{"compound": "La2ZrAg", "space_group": "No. 123", "method": "DFT-r2SCAN", "field gradient Vzz (La) [×10²¹ V/m²]": -9.77, "field gradient's asymmetry (La)": 0.00, "quadrupole coupling size (La) [MHz]": 48.7, "highest NQR line (La) [MHz]": 10.4, "field gradient Vzz (Zr) [×10²¹ V/m²]": 6.76, "field gradient's asymmetry (Zr)": 0.00}
{"compound": "Ba2Au7Ga", "space_group": "No. 115", "method": "DFT-r2SCAN", "plasma frequency [eV]": 4.15, "rms Fermi velocity [×10⁵ m/s]": 7.18, "resistivity times mean free path [×10⁻¹⁶ Ω m²]": 21.1, "lowest plasma frequency [eV]": 2.72, "highest plasma frequency [eV]": 4.70, "resistivity times mean free path along best axis [×10⁻¹⁶ Ω m²]": 16.5}